We ran PBE on manganese dioxide (P4<sub>2</sub>nm) (-3% (001) biaxial strain) (remark: doubtful) and found that its E<sub>strained</sub> − E<sub>unstrained</sub> is 21.36 meV/atom.
We ran PET-OMAD-S (machine-learned potential) on InGa<sub>6</sub>Sb<sub>7</sub> (R3m) (+2% [11-20] uniaxial strain, lateral dimensions fixed) and found that its E<sub>strained</sub> − E<sub>unstrained</sub> is 2.952 meV/atom and its uniaxial stress (+ tensile, − compressive) is 1.595 GPa.
When silicon dioxide (P6<sub>2</sub>22) (+1% [0001] uniaxial strain, lateral dimensions fixed) is calculated with vdW-DF2, the E<sub>strained</sub> − E<sub>unstrained</sub> is 0.630 meV/atom and the uniaxial stress (+ tensile, − compressive) is 1.735 GPa.
We ran CHGNet 0.3.0 (machine-learned potential) on α-quartz germanium oxide ((11-20) in-plane biaxial strain of +1.5%, no out-of-plane cell relaxation) and found that its E<sub>strained</sub> − E<sub>unstrained</sub> is 1.673 meV/atom and its mean in-plane normal stress in the tension-positive convention is 1.217 GPa.
When Mn<sub>3</sub>Co<sub>3</sub>Sn<sub>2</sub> (Amm2) (-2% (001) biaxial strain) is calculated with CHGNet 0.3.0 (machine-learned potential), the E<sub>strained</sub> − E<sub>unstrained</sub> is 3.362 meV/atom and the mean in-plane normal stress in the tension-positive convention is -1.804 GPa.
We ran LDA on scandium aluminate (C2/m) (-1.5% (001) biaxial strain) and found that its E<sub>strained</sub> − E<sub>unstrained</sub> is 5.396 meV/atom and its mean in-plane normal stress in the tension-positive convention is -5.545 GPa.
When HfZrTiN<sub>3</sub> (P3m1) (-1.2% (0001) biaxial strain) is calculated with PET-MAD-S 1.6 (machine-learned potential), the E<sub>strained</sub> − E<sub>unstrained</sub> is 3.764 meV/atom and the mean in-plane normal stress in the tension-positive convention is -4.550 GPa.
When strontium titanium oxide (Amm2) (-0.8% [100] uniaxial strain) is calculated with PET-MAD-S 1.6 (machine-learned potential), the E<sub>strained</sub> − E<sub>unstrained</sub> is 0.654 meV/atom and the uniaxial stress (+ tensile, − compressive) is -2.197 GPa.